With HSE, we obtain for the point defect H<sub>i</sub> in β-Si<sub>3</sub>N<sub>4</sub> (at the global minimum of its migration energy profile) (remark: not checked against measurements) a relaxation volume ΔV<sub>rel</sub> of the +1 charge state, Fermi energy at the valence band edge of 2.0 Å^3 and a relaxation volume of the defect with charge +1, electron chemical potential at the CBM of 4.3 Å^3.
With r2SCAN+rVV10, we obtain for Pca2₁ Hf<sub>0.5</sub>Zr<sub>0.5</sub>O<sub>2</sub> with 12.5% Ce on the cation sites ((001) film with ε<sub>xx</sub> = ε<sub>yy</sub> = -2% in the film plane, one quasirandom Hf<sub>14</sub>Zr<sub>14</sub>Ce<sub>4</sub>O<sub>64</sub> supercell, monodomain, index 1 for the long axis, index 3 for the polarization direction relative to fluorite) (remark: not checked against measurements) an elastic modulus C44 of 90 GPa, an elastic modulus C55 of 93 GPa and an elastic modulus C66 of 135 GPa.
Calculations on the reaction P=O + H2O → P(OH)-OH of one molecule with one P=O bond in phosphosilicate glass with one P to eight Si (modelled as Si32P4O74) (at one 1.45 Å bond picked for a low transition state and for a low product, with the attacked P bonded to 4 O, and the double bond's O to 1 P) with PBE0-D3(BJ) on r2SCAN+rVV10 geometries (remark: the same calculation in r2SCAN+rVV10 missed its lab check on reaction energies; the glass is a bond-switching model) yield an overall reaction energy from the free gas molecule and guest-free glass to the product (negative if downhill) of 0.00 eV.
Calculations on H interstitial in amorphous In-Ga-Zn-O (In:Ga:Zn = 3:2:1) (174-atom supercell, sample 5, E<sub>F</sub> at the CBM, referenced to ½H<sub>2</sub>) with HISS (remark: a learned potential made the glass; not checked against measurements) yield a formation energy E^f[X^q] of the lowest-energy site, q = +1 of -0.55 eV and an energy of formation at the most favourable site (charge -1, only the hydride included at -1) of 0.53 eV.
With ωB97M-V//ωB97X-D3(BJ), we obtain for gas-phase protolytic ligand exchange between TiI4 and HN(CH3)2 forming Ti(N(CH3)2)I3 and HI (remark: this method missed its lab check on transition metals' reaction enthalpies) a Δ<sub>r</sub>H(298 K) of 10.1 kJ mol⁻¹, a ΔG of reaction at 100 °C and 1 bar of 9.3 kJ mol⁻¹, a ΔG of reaction at 200 °C and 1 bar of 9.0 kJ mol⁻¹, a ΔG of reaction at 300 °C and 1 bar of 8.4 kJ mol⁻¹ and a ΔG of reaction at 400 °C and 1 bar of 7.7 kJ mol⁻¹.
With LC-ωPBE-D3(BJ)/SMD//B3LYP-D4, we obtain for HF-induced splitting of Zr(OH)<sub>2</sub>F-OZr(OH)<sub>3</sub> (ZrO<sub>2</sub> model cluster) at its Zr–O bond under aqueous conditions (3 additional explicit water molecules, 1 M etchant, pathway in which the metal first binds the incoming group) (remark: this method missed its lab check; the change with temperature is unreliable; another path, with a much lower barrier, may be taken instead; the metal has fewer neighbors than in many solids, so may react far more easily than its film; the metal may hold too few waters; ωB97M-V's barriers on metals are below measured ones; forms with a further bridge, which can be much lower, were left out) a decadic logarithm of the Eyring–Polanyi rate per bond in s⁻¹ at 80 °C with etchant at 1 mol dm⁻³ of 7.6.
With HSE06 on r2SCAN geometries, we obtain for an O atom (bonded to 1 In and 2 Ga at 1.86 to 2.11 Å) in amorphous In-Ga-Zn oxide (In:Ga:Zn = 3:1:2) (defect-free, quenched sample 1) (remark: such values missed their lab check; a learned potential made the glass) an oxygen-17 quadrupolar coupling C_Q of 5.58 MHz.
With r2SCAN ΔSCF on r2SCAN+rVV10 geometries, we obtain for an As atom (bonded to 4 Mo of the surface) of reacted AsH3 (split into As (on Mo) and 3 × H (on Mo)) on bare Mo(110) surface (areal coverage of 0.89 per square nanometer) (remark: not checked against measurements; other products may be lower) an As 3d5/2 binding energy shift relative to As bonded to 3 H in gas-phase AsH<sub>3</sub>, with the work function of the adsorbate-free surface added of -4.24 eV, an initial-state As 3d5/2 binding energy shift (vs. As bound to 3 H in gaseous AsH<sub>3</sub>, work function of the adsorbate-free surface added) of 0.00 eV and a screening contribution to the As 3d5/2 binding energy shift with respect to As bound to 3 H in gaseous AsH<sub>3</sub>, with the work function of the adsorbate-free surface added of -4.24 eV.
With HSE, we obtain for the point defect V<sub>O</sub> in cassiterite (SnO<sub>2</sub>) (charge state +1, total spin 1/2, approximate point group C2v) an integrated spin density summed over all O sites of 0.48 electrons and an integrated spin density summed over all Sn sites of 0.52 electrons.
Calculations on C<sub>2</sub>H<sub>6</sub>* on Al/Sc-terminated Al<sub>3</sub>Sc(111) with rev-vdW-DF2 (remark: this method missed its lab check on binding energies) yield a G<sub>ads</sub> (harmonic), 10 Pa, 200 °C of 0.70 eV, a G<sub>ads</sub> (harmonic), 10 Pa, 300 °C of 0.89 eV and a G<sub>ads</sub> (harmonic), 10 Pa, 400 °C of 1.09 eV.
With r2SCAN+rVV10 + harmonic transition-state theory on rescaled r2SCAN geometries and vibrations, we obtain for F<sub>i</sub> diffusion in TaSi<sub>2</sub> (P6<sub>2</sub>22) (direction of maximum diffusivity, only weakly anisotropic, in 1 bar F<sub>2</sub>, extrapolated from the dilute limit ignoring compound formation) (remark: not checked against measurements) a log₁₀ of the permeability Φ (atoms m⁻¹ s⁻¹) at 100 °C of -1.8, a log₁₀ of the permeability Φ (atoms m⁻¹ s⁻¹) at 400 °C of 7.0 and a log₁₀ of the permeability Φ (atoms m⁻¹ s⁻¹) at 800 °C of 11.2.
Calculations on an O vacancy (charge +1; the missing O was bonded to 2 In, 1 Ga and 1 Zn; nearest metals Ga at 1.6 Å, Zn at 2.0 Å, In at 2.1 Å, In at 2.5 Å and Zn at 3.3 Å) in amorphous InGaZnO<sub>4</sub> generated with a cooling rate of 3 K/ps with r²SCAN (remark: not checked against measurements; a learned potential made the glass; this form is never the stable one in HSE06) yield an rms width of the whole ESR spectrum from In, Ga and H hyperfine coupling of 45.0 mT, a standard deviation σ of the entire In, Ga and H hyperfine pattern in ESR after removing the nucleus with the largest contribution of 22.7 mT and a spin PR (fraction of the ~170-atom supercell) of 0.072.
With r2SCAN ΔSCF on r2SCAN+rVV10 geometries, we obtain for an S atom (bonded to 3 O and C) of intact adsorbed MeSO3H on dehydrated a-SiO<sub>2</sub> (strained, exposed Si sites, 1.4 free OH nm⁻²) (areal coverage of 0.69 per square nanometer) (remark: not checked against measurements; one small patch, and a learned potential made the glass; the surface is metastable, as it has a lower form; at best metastable, as a reacted form is lower) a S 2p3/2 XPS chemical shift vs. gas-phase CH3SO3H (S bonded to 3 O and C) of 0.90 eV, an initial-state part of the S 2p3/2 shift (relative to S bonded to 3 O and C in gaseous MeSO3H) of 1.85 eV and a final-state (screening) part of the S 2p3/2 shift (relative to S bonded to 3 O and C in gaseous MeSO3H) of -0.95 eV.
With PBE0-D3(BJ), we obtain for gaseous [GaCl2(NEtMe)]2 a R(Ga-Cl), central atom-ligand of 2.146 Å, a R(Ga-N), central atom-ligand of 1.992 Å, an intrinsic atomic orbital charge on the central Ga of 0.80 e, a Q<sub>Bader</sub> of the central Ga of 1.66 e and a M···M distance (M = central atom) of 2.812 Å.
Calculations on gaseous HfF4(AsH3)⁻ (doublet, anion of: (arsine)tetrafluorohafnium) with ωB97X-D3(BJ) yield a Hf Hirshfeld charge of 0.58 e, a least positive fluorine partial atomic charge (Hirshfeld) of -0.34 e, a maximum F partial atomic charge (Hirshfeld) of -0.33 e, a Hirshfeld charge on the arsine ligand of -0.23 e, an unpaired spin population on hafnium from Hirshfeld analysis of 0.38 and a lowest Hirshfeld spin population on a single F atom of 0.01.
Calculations on an In atom (neighbours O at 2.08, 2.10, 2.11 and 2.13 Å; nearest metal Zn at 3.02 Å; 4.91 Å from the defect) at an O vacancy (charge +1; the missing O was bonded to 2 In and 2 Zn; nearest metals In at 1.9 Å, Zn at 2.2 Å, In at 2.3 Å, Zn at 2.6 Å and In at 3.4 Å) in amorphous In-Ga-Zn oxide (In:Ga:Zn = 4:2:3) with r²SCAN (remark: not checked against measurements; a learned potential made the glass; this method's Ga and In couplings were 30 to 70% too small in two measured radicals; the isotropic part lacks core polarization; this form is never the stable one in HSE06) yield an isotropic ¹¹⁵In HFCC of 39.2 MHz, a principal ¹¹⁵In hyperfine coupling constant of least magnitude of 38.3 MHz, a middle eigenvalue of the In-115 hyperfine matrix (ordered by magnitude) of 38.4 MHz and a principal hyperfine parameter A<sub>ii</sub> of ¹¹⁵In (largest in magnitude) of 41.1 MHz.
With r²SCAN, we obtain for the self-trapped-hole peroxide state (q = +2) in a-In-Ga-Zn-O with In:Ga:Zn = 5:1:3 (remark: a learned potential made the glass; not checked against measurements, and a related check on crystals missed) a site-to-site spread (1σ) in the +2/0 transition level for sites at the top of the valence band of 0.12 eV and a standard deviation over sites at the valence band maximum of the transition level ε(+2/0) relative to the VBM of 0.17 eV.
Calculations on the etch step (*Si)GeH2(OH) + HCl(g) → *SiH + GeH2Cl(OH)(g) (HCl breaking the last Ge-Si back bond) on Si(111), with one H on each top Si atom (1.15 nm² cell) with transition-state theory on HSE06-D3(BJ)//r2SCAN+rVV10 with a CCSD(T) cluster correction (remark: r2SCAN+rVV10 missed its lab check on barriers) yield a log10(r/s⁻¹) for barrier crossing per vacant site from the gas at 1 Torr and 25 °C of -24.7, a log10(r/s⁻¹) for barrier crossing per vacant site from the gas at 1 Torr and 250 °C of -13.0, a log10(r/s⁻¹) for barrier crossing per vacant site from the gas at 1 Torr and 600 °C of -6.7, a log₁₀[k(25 °C)/s⁻¹] for reaction from the adsorbed complex of -20.5, a log₁₀[k(250 °C)/s⁻¹] for reaction from the adsorbed complex of -6.5 and a log₁₀[k(600 °C)/s⁻¹] for reaction from the adsorbed complex of 1.0.
Calculations on an adlayer of atomic H on Al/Cu-terminated θ-CuAl2(101) (surface cell area 1.41 nm²) with rev-vdW-DF2 yield an eΦ at an adsorbate coverage of 21.3 per nm² of 4.75 eV and a mean Bader partial charge summed over each adsorbate, at 21.3 adsorbates per square nanometer of -0.65 e.
With B2GP-PLYP-D3(BJ)//ωB97X-D3(BJ), we obtain for the gas-phase dissociative electron attachment e⁻ + SnMe2Cl2 → SnMeCl2 + CH3⁻ (remark: not checked against measurements) a minimum energy thermochemically required for the reaction at 0 K of 2.90 eV.
With RPBE on r2SCAN geometries, we obtain for an W atom occupying an Ta site in amorphous Ta<sub>4</sub>N (arithmetic mean over sites) (remark: not checked against measurements; a learned potential made the glass; some hops differ from the host atom's; sites were chosen for an easy hop of the host's atom) an E<sub>bind</sub> to an adjacent Ta vacancy (> 0 for attraction) of -0.17 eV and a ΔE<sub>a</sub> vs Ta self-diffusion, vacancy hop (barrier difference − binding) of 0.63 eV.
With B2GP-PLYP-D3(BJ)//ωB97X-D3(BJ), we obtain for F⁺ fragment ion production via e⁻ + HfF<sub>3</sub>(OH) → HfF<sub>2</sub>(OH) + F⁺ + 2e⁻ in the gas phase (remark: not checked against measurements) a minimum energy thermochemically required for the reaction at 0 K of 24.29 eV.
Calculations on the gas-phase reaction PH2(NCO) → PH2 + NCO with r2SCAN-D4//PBE0-D3(BJ) (remark: not checked against measurements) yield a bond-breaking enthalpy at 298 K of 332.8 kJ mol⁻¹.
With r2SCAN (VASP), we obtain for interstitial He at the antiphase boundary on (110) in GaP (F-43m) (after sliding sideways from the ideal structure, charge 0, relative to its lowest site in the bulk) (remark: not checked against measurements) a relative energy of the site adjacent to 3 Ga and 1 P atoms at a distance of 0.9 Å from the middle of the fault of 0.014 eV, a relative energy of the site adjacent to 1 Ga and 3 P atoms at a distance of 1.0 Å from the middle of the fault of 0.180 eV, an E<sub>seg</sub> (2.9 Å from the fault midplane, coordinated by 4 Ga) of -0.029 eV and an E<sub>seg</sub> (6.8 Å from the fault midplane, coordinated by 4 P) of 0.191 eV.
Calculations on gaseous SiMe2(NHMe) (name: dimethyl(methylamido)silicon) with ωB97M-V without VV10//ωB97X-D3(BJ) (remark: not checked against measurements) yield a mean electronic polarisability at zero frequency of 12.5 Å^3.
With HSE06 on r2SCAN geometries, we obtain for R3m InGaZnO<sub>4</sub> with 11.1% of the In atoms replaced by Sn (1.4×10²¹ cm⁻³) (Ga and Zn ordered into separate layers, periodic impurities in the neutral charge state, lattice vectors from r2SCAN before doping, SOC off) (remark: this method missed its lab check) a c-axis optical effective mass of the undoped host at the same electron density in the rigid-band approximation of 0.534 m_e and a free-carrier optical mass for light polarized perpendicular to c (rigid-band host, equal electron concentration) of 0.424 m_e.
Calculations on O vacancy in monoclinic ZrO<sub>2</sub>(010) stack with TiN(001) electrodes and 5.5 extra O per nm² (interface 1, m-ZrO<sub>2</sub> side, 6.7 Å from the electrode's surface plane, site bonded to 3 Zr, 9.2×10¹³ /cm²) with LAK (remark: one site in one model; a lone defect's would differ; not checked against measurements) yield a ΔE<sub>f</sub> at the gate-electrode Fermi level, O<sub>2</sub> molecules as reference of 5.70 eV, an energy change for transferring the O from this site into the electrode in place of an inner N, which shifts towards or into the interface (negative when favourable) of 5.01 eV, an energy cost of moving oxygen from this site into an existing nitrogen vacancy in the electrode (negative when favourable) of 0.97 eV and a reaction energy for moving this site's oxygen atom to the nearer interface (negative = exothermic) of 3.84 eV.
Calculations on the polar Pca2₁ phase of ZrO<sub>2</sub> with 3.12 cat.% Y and F on 1.56% of anion sites (fully relaxed (zero stress), one Zr<sub>31</sub>YO<sub>63</sub>F SQS realization, single ferroelectric domain, Voigt axes 1 ∥ long lattice vector and 3 ∥ P counted from fluorite) with LDA (remark: not checked against measurements) yield an elastic modulus C11 of 397 GPa, an elastic modulus C22 of 389 GPa, an elastic modulus C33 of 371 GPa, an elastic modulus C23 of 133 GPa, an elastic modulus C13 of 128 GPa and an elastic modulus C12 of 165 GPa.
Calculations on a lone Mo adatom on the W-alloyed Cu(111) surface, with W in 25% of top-layer sites with RPBE (remark: not checked against measurements; the search for paths was incomplete; a lower site may have been missed; the adatom is metastable, as it's lower once it enters or rearranges the surface; it may sink or react before it hops; a saddle lies slightly off the traced path; functionals disagree on its spin; the added element's arrangement is assumed) yield a minimum activation energy for surface diffusion by hopping of 0.527 eV.
With HSE06 ΔSCF on r2SCAN+rVV10 geometries, we obtain for a surface O atom (bonded to H and Hf, and to Hf of the adsorbate; level with the adsorbate-free surface's top heavy atom; one of 2 alike) beside reacted Hf(NMe2)4 (turned into C8H25HfN4 (with H from the slab, on Hf and O)) on HfO<sub>2</sub> (amorphous, 6.7 surface OH per nm²) (areal coverage of 0.84 per square nanometer) (remark: its lab check passed, but had no case like this; one small patch, and a learned potential made the glass; other products may be lower) an O 1s binding energy (referenced to the vacuum level of the adsorbate-free surface, calibrated to one measured line) of 536.31 eV and a ΔE<sub>B</sub>(O 1s) relative to the substrate line of 1.96 eV.
Calculations on a 4-atom Mn cluster on monolayer WS2 (unreacted with the surface) with rev-vdW-DF2 (remark: the same calculation in r2SCAN+rVV10 missed its lab check) yield an energy of the heaped or upright form less the flat-lying form of -0.61 eV.
Calculations on gaseous Fe(CO)(NO)2⁺ (doublet, cation of: carbonyldinitrosyliron) with ωB97X-D3(BJ) yield a zero-point energy of 0.577 eV, a min. harmonic vib. freq. of 22 cm^-1 and a highest vibrational frequency in the harmonic approximation of 2336 cm^-1.